DFT results

* ordered In0.75Ga0.25P0.75As0.25 [No. 6]: PET-OMAD-S+D3(BJ) (machine-learned potential) (remark: without LO-TO splitting) highest zone-center phonon 355 cm-1
* FePd2Cu [No. 123], uniaxial strain ∥ [001]: -0.75%: PBEsol magnetic moment 0.87 μB/atom
* LiAuH2 [No. 166], uniaxial strain ∥ [0001]: -3%: mBEEF energy relative to the unstrained cell 3.106 meV/atom, uniaxial stress, positive in tension -2.893 GPa
* InGaNAs [No. 31]: PET-OMat-S (machine-learned potential) elastic Debye temperature 343.5 K
* NbV5 [No. 164]: r2SCAN+SOC volume 14.1 Å³/atom
* SrCuGe3 [No. 107]: MACE-MPA-0 (machine-learned potential) formation energy -0.32 eV/atom
* ScNaTe2 [No. 160]: PBEsol (remark: doubtful) mean electronic relative permittivity 8.697, long-wavelength refractive index (mean over directions) 2.949
* Hf4CuGeC2 [No. 187]: PBEsol volume 15.3 Å³/atom
* Ti6C5 [C2/m]: PBEsol volume 10.8 Å³/atom
* ordered Sc0.125Ga0.75Al0.125N [No. 111]: PBEsol calculated smallest direct gap 2.398 eV
* Pt2Mo-type VNi2, ε_biax = -0.8% in the (010) plane: MEAM (force field) (remark: doubtful: it relaxed to a cell whose proportions differ from the given one's by over 8%; without LO-TO splitting) highest zone-center phonon 423 cm-1
* HfRh2Cu [No. 123]: HSE06 bulk modulus 203 GPa
* Rb2InBi [No. 63]: SG4 formation energy -0.13 eV/atom
* Zr2PbGeS6Se2 [No. 8], at 3 gigapascals: HSE06+D3(BJ) calculated band gap 0.93 eV
* ordered Sn0.125Si0.875 [No. 8], ε_biax = +0.8% in the (001) plane: HSE06 lowest optical phonon at the zone centre (negative if imaginary) 80.01 cm⁻¹
* NaIO3 (sodium iodate) [No. 31]: HSE06 calculated band gap 3.18 eV
* BaSrTe2O8 [R-3]: HISS+SOC calculated band gap 5.68 eV
* InAl2BAs4 [No. 38]: HSE06 (remark: doubtful: it includes the strain energy of another functional's geometry) formation energy -0.21 eV/atom
* Li2HgBr4 [I-42m], at 1 GPa: PBEsol (remark: without LO-TO splitting) highest zone-center phonon 344 cm-1
* cyclohexaselenium (elemental selenium), at 4 gigapascals: rVV10 (remark: without LO-TO splitting) highest zone-center phonon 196 cm-1 [experiment: Se (trigonal, P3121) at ambient pressure: highest zone-centre phonon 29.5 meV (A1 mode, Raman)]
* PdNiF6 [No. 148], +2.25% shear, axes [0001] and [11-20]: MACE-MPA-0 (machine-learned potential) lowest optical phonon at the zone centre (negative if imaginary) 119.7 cm⁻¹
* Li2SrGeSe2S2 [No. 42]: EV93 electron effective mass 0.47 m_e
* NiCuTe [F-43m], at 20 GPa: HSE06 density of states within about 0.2 eV of the Fermi level 0.323 states/eV per atom, mean Fermi velocity 9.331 10⁵ m/s
* ordered Cd0.5Zn0.5S0.75Se0.25 [No. 160]: r2SCAN lowest optical phonon at the zone centre (negative if imaginary) 34.46 cm⁻¹, mean lattice thermal conductivity at 300 K 7.657 W/(m K), lattice thermal conductivity across the c axis at 300 K 8.294 W/(m K), mean lattice thermal conductivity at 300 K with a single isotope of each element 7.954 W/(m K)
* HfWGe2Si2 [No. 99], with the lattice vectors of NbWGe2Si2: r2SCAN calculated band gap 0.00 eV
* SrCd4Se2S3 [No. 71]: PBEsol (remark: doubtful: the gap is so narrow that the bands may be inverted) hole mass (harmonic mean over directions) 0.441 m_e
* ordered Sr2Zn0.5Cd0.5Bi2 [No. 8]: SevenNet-l3i5+D3(BJ) (machine-learned potential) (remark: doubtful: it relaxed to a cell whose proportions differ from the given one's by over 8%) shear modulus (Hill average) 12.61 GPa, Young's modulus (Hill average) 33.08 GPa, highest zone-centre vibration of the computed cell 136.0 cm⁻¹, energy of mixing from Sr2CdBi2 and Sr2ZnBi2 in the Cmc21 structure 2.357 meV/atom, Poisson's ratio (Hill average) 0.311, longitudinal speed of sound in a polycrystal 2.583 km/s
* Mg2ZrAu4Ge [No. 123]: r2SCAN resistivity at 300 K 41.8 μΩ cm
* TaNi5 [No. 189]: HSE06 lowest optical phonon at the zone centre (negative if imaginary) 129.8 cm⁻¹
* SrAu5 [F-43m]: vdW-DF3-opt1 formation energy -0.44 eV/atom
* ordered In0.625Al0.375P0.5Sb0.5 [No. 160]: PET-OMat-S (machine-learned potential) (remark: without LO-TO splitting) highest zone-center phonon 423 cm-1
* Mg3Zn2Sn [No. 123]: r2SCAN volume 19.4 Å³/atom